DFT results

Crystal	Symmetry	Case	Functional	Remark	Result	measured
Mg4WTe3O16	C2, #5	-2% equibiaxial strain in (001)	PBEsol	doubtful	hole mass (harmonic mean over directions) 5.948 m_e	-
33R-silicon carbide	-	-1.2% equibiaxial strain in (10-10)	PBEsol	-	hole mass (harmonic mean over directions) 0.598 m_e; energy relative to the unstrained cell 5.255 meV/atom; mean in-plane stress, positive in tension -6.825 GPa	unstrained SiC (6H, P63mc): hole mass = 1 m_e
elpasolite cesium silver bismuth bromide	-	-	LDA	-	hole mass (harmonic mean over directions) 0.308 m_e	-
AgAlGeS4	I-4, #82	-	LDA	-	hole mass (harmonic mean over directions) 1.242 m_e; median energy of the optical transitions 5.497 eV	-
silver thioarsenate (Ag3AsS4)	Pmn21, #31	ε_biax = +2% in the (100) plane, all other strains zero	PBEsol	doubtful: the gap is so narrow that the bands may be inverted	hole mass (harmonic mean over directions) 0.300 m_e	-
WMo3S6Se2	Imm2, #44	at p = 1 GPa	rev-vdW-DF2	-	hole mass (harmonic mean over directions) 0.769 m_e	-
disodium cyanamide (Na2CN2)	C2/m, #12	+1% equibiaxial strain in (001)	HSE06	-	hole mass (harmonic mean over directions) 2.107 m_e; energy relative to the unstrained cell 0.838 meV/atom; mean in-plane stress, positive in tension 0.789 GPa	-
Sn3O4	P21/c	-0.75% uniaxial strain along [001]	AK13	-	hole mass (harmonic mean over directions) 3.138 m_e	-
PbSiO3	Pm-3m	-	WC	-	hole mass (harmonic mean over directions) 0.466 m_e	-
C9H7N5	P-1, #2	at p = 4.5 GPa	rVV10	doubtful: the cell isn't fully relaxed	hole mass (harmonic mean over directions) 1.745 m_e	-
C4H8N10O8	P-1, #2	-	vdW-DF2	doubtful	hole mass (harmonic mean over directions) 5.460 m_e	-
C6H12N3OP	R3m, #160	at p = 4 GPa	r2SCAN	-	hole mass (harmonic mean over directions) 1.815 m_e	-